Formula  System  Theory  Remark  Adsorption energy of the intact molecule, negative when bound [eV]
amorphous SiO₂ with 4.1 OH per 100 Å² of surface  bis(cyclopentadienyl)ruthenium adsorbed on a full inhibitor layer of butylphosphonic acid (bound by BuPO3H2 + OH* → PC4H10O3* + H2O; 3.4 per nm²), 1.45 nm² cell  HSE06-D3(BJ)//r2SCAN+rVV10  not checked against measurements; one patch of a glass that a learned potential made; the slab has a lower form  -0.80